Calculated properties

| crystal | symmetry | case | theory | remark | specific surface energy [J m⁻²] |
|---|---|---|---|---|---|
| CsVI3 | P63/mmc | (10-10) surface, 20.7 Å film | hybrid DFT (HSE06) | not the ground state | 0.06 |
| tetragonal Fr2PtH2 (francium platinum hydride) | I4/mmm | (1 0 0) facet, 8.8 Å film | DFT (r2SCAN) | - | 0.40 |
| tetragonal Mg-Sc-Ni compound MgScNi(1 1 0) surface | P4/mmm | 9.0 Å film | DFT (r2SCAN) | - | 1.22 |
| trigonal Co-Pt-Ni compound CoPt2Ni3(10-10) surface | P-3m1 | 6.8 Å film | DFT (LDA) | doubtful: it includes the strain energy of another functional's geometry | 2.75 |
| tetragonal SnS2 (tin sulfide) | I-42d | (1 1 0) facet, 8.1 Å film | DFT (r2SCAN) | - | 0.61 |
| orthorhombic TeSO4(1 0 0) surface | Ima2 | 9.9 Å film | hybrid DFT (HSE06) | - | 0.41 |
| Cd5S3Se2 | Immm | (100) surface, 7.7 Å film | SCAN+rVV10 | doubtful: it includes the strain energy of another functional's geometry | 0.75 |
| orthorhombic La2STe2(1 1 0) surface | Cmc2_1 | 8.7 Å film | hybrid DFT (HSE06) | - | 0.63 |
| monoclinic La2GaN3 (lanthanum gallium nitride) | C2/c | (0 0 1) facet, 11.9 Å film | DFT (r2SCAN) | - | 1.36 |
| monoclinic Bi2Se3 (bismuth selenide) | P2_1/m | (1 0 0) facet, 14.4 Å film | DFT (PBEsol) | - | 0.14 |
| monoclinic Au-Sn-Bi compound Au2SnBi2(0 1 0) surface | P2_1/m | 6.5 Å film | hybrid DFT (HSE06) | doubtful: it includes the strain energy of another functional's geometry | 0.34 |
| orthorhombic Ru2Si (ruthenium silicide) | Pnma | (0 1 0) facet, 6.0 Å film | DFT (PBEsol) | - | 2.57 |
| cubic La-Sc-Ag-Ga compound LaScAgGa(1 1 0) surface | F-43m | 5.1 Å film | PET-MAD-S 1.6 (machine-learned potential) | - | 0.87 |
| InGaAlP3 | Cc | (010) surface, 11.9 Å film | r²SCAN+D3(BJ) | - | 1.07 |
| tetragonal V-Pd-Au compound VPd2Au2(1 1 0) surface | I4/mmm | 7.8 Å film | MS-B86bl | doubtful: it includes the strain energy of another functional's geometry | 1.51 |
| orthorhombic Ca-Co-Ga compound CaCoGa4(0 0 1) surface | Pmma | 6.8 Å film | hybrid DFT (HSE06) | doubtful: it includes the strain energy of another functional's geometry | 1.06 |
| hexagonal Mg-Cu compound Mg5Cu(10-10) surface | P-62m | 13.8 Å film | EAM (force field) | - | 0.49 |
| trigonal InGeO3(10-10) surface | P-31m | 9.2 Å film | hybrid DFT (HSE06) | - | 1.06 |
| monoclinic Ti8C2N3(1 1 0) surface | C2/m | 5.1 Å film | PET-OMAD-S (machine-learned potential) | - | 2.37 |
| rhombohedral ordered Mg0.2Hg0.8Te(0 1 0) surface | R3m | 6.9 Å film | DFT (PBEsol) | doubtful: the cell's symmetry or starting geometry may have kept it from a lower structure | 0.23 |
| cubic BNbO4(1 1 0) surface | F-43m | 8.1 Å film | DFT (PBEsol) | - | 2.09 |
| MgScZr | P4/nmm | (001) surface, 13.4 Å film | PET-OMat-S (machine-learned potential) | - | 1.42 |
| Y2ScAlO6 | P21/c | (010) surface, 11.1 Å film | DFT (PBEsol) | - | 1.41 |
| BaCu2Al | R-3m | (10-10) surface, 3.7 Å film | HSEsol | doubtful: it includes the strain energy of another functional's geometry | 1.09 |